InGaZnO4 (amorphous, low density, 5.24 g/cm³), O atom (bonded to 2 In and 2 Zn; 3.76 Å from the defect) at interstitial H (charge +1; as a hydroxyl; nearest metals Zn at 2.5 Å, Zn at 2.6 Å, Zn at 2.6 Å, In at 2.7 Å and In at 3.2 Å) by HSE06 on r²SCAN geometries (remark: such values missed their lab check; a learned potential made the glass; includes a lasting rearrangement of the glass) → NQCC C_Q for ¹⁷O 2.74 MHz